According to hybrid DFT (HSE06), Ti on Mg's site next to interstitial H in MgO (Fm-3m) (charge 0, spin 1/2, about Cs symmetry, nucleus: Ti with 1 H at 1.62 Å and 6 O at 2.15 to 2.18 Å, part of the defect and with the most spin) has a spin density integrated over the atom's Voronoi cell of 0.893 electrons, a site-projected net spin of s character (PAW sphere) of 0.005 electrons, an integrated p spin density inside the atomic PAW sphere of 0.007 electrons and a d-projected spin magnetization within the atom's PAW sphere of 0.875 electrons.

At the r2SCAN+rVV10 level, the etch step (*O)2SiF2 + CF2(g) → (*O)SiF2-CF2-*O (CF2 inserting into the Si-O back bond; once the site has reacted with 1 HF) on amorphous SiO2 surface with 4.1 fluorine atoms per square nanometer (initial bond lengths of one Si at the site: Si–F 1.56, 1.57 Å and Si–O 1.60, 1.60 Å, 1.60 Å bond cleaved, 1.45 nm² cell) (remark: one patch of a glass that a learned potential made; one site of one small amorphous model; the surface is metastable, as it has a lower form; charges from the smooth valence density) shows a Bader charge on the reacting Si in the TS of 3.25 e, a Bader charge on the reacting O in the TS of -1.43 e and a Bader charge on the reacting C in the TS of 1.18 e.

According to optB88-vdW//rev-vdW-DF2, the reaction WOF4* + Si* → WOF3* + SiF* on Si-terminated tetragonal WSi2(112) precovered with 12.9 O per nm² (1.24 nm² surface supercell) (remark: this method puts whole depositions too far uphill; the surface itself rearranges; it may split as it lands; the layer rearranges into a higher form than its reference, and a lower one may exist; may include a further rebuilding of the surface) has a reaction energy at infinite separation of the adsorbed species of 0.02 eV.

At the DFT (r2SCAN) level, hexagonal BN (P63mc) (WZ, [0001] tension, other σij = 0) shows a transverse strain perpendicular to the loading direction and to [2-1-10] at 12.5% tensile strain of -0.9 %.

At the HSE06 ΔSCF on r2SCAN+rVV10 geometries level, a surface Hf atom (bonded to 5 O, and to O of the adsorbate; 1.9 Å below the adsorbate-free surface's top heavy atom) beside reacted MeOH (split into CH3O (on Hf) and H (on O)) on pristine surface of amorphous HfO2 (areal coverage of 0.84 per square nanometer) (remark: its lab check passed, but had no case like this; one small patch, and a learned potential made the glass; other products may be lower; less sure for a transition metal in a compound) shows a Hf 4f7/2 binding energy shift relative to the substrate peak of -0.43 eV.

According to r2SCAN+rVV10, AbbA BccB → AbbA CaaC sliding of GaSe-type Ga2SSe (Se-Ga-Ga-S from the bottom) on GaSe-type Ga2SSe (S-Ga-Ga-Se from the bottom) (bottom-up stacking notation, uppercase anions) (remark: this method missed its lab check) has a width of a shear stacking boundary according to the Frenkel-Kontorova model of 4.72 nm.

According to DFT (r2SCAN), an O atom (bonded to 1 In and 2 Ga; 2.60 Å from the defect) at an O vacancy holding two H (charge 0; as two H on metals; the missing O was bonded to 2 In and 1 Ga; nearest metals Ga at 1.7 Å, In at 2.2 Å, In at 2.2 Å, In at 3.6 Å and Ga at 3.7 Å) in a-InGaO (In:Ga = 1:1) (remark: such values missed their lab check; a learned potential made the glass) has a ¹⁷O QCC (C_Q) of 5.60 MHz and an electric-field-gradient (EFG) asymmetry η of 0.51.

At the HSE06 on r2SCAN geometries level, an In atom (neighbours O at 2.13, 2.15, 2.16, 2.19, 2.20 and 2.26 Å; nearest metal Zn at 2.90 Å; 5.13 Å from the defect) at an O vacancy with one H 3.8 Å away (charge 0; as H on metal; the missing O was bonded to 1 In and 2 Ga; the metals nearest to the vacant site are In at 1.5 Å, Ga at 1.8 Å, Zn at 2.3 Å, Ga at 2.8 Å and Zn at 3.7 Å) in amorphous multicomponent oxide with In, Ga and Zn cations in a mole ratio of 1:2:1 (remark: a learned potential made the glass; this form is never the stable one in HSE06) shows a spin-up minus spin-down s-electron count in the atomic PAW sphere of 0.001 electrons, a p component of the local spin magnetization in the PAW sphere of 0.001 electrons and a local d spin magnetization in the PAW sphere of 0.001 electrons.